{"formula": "tetragonal yttrium gallium nitride (YGaN₂)", "sg": "P4/mmm", "case": "at p = 3 GPa", "xc": "DFT-LDA", "volume [Å³ per atom]": 12}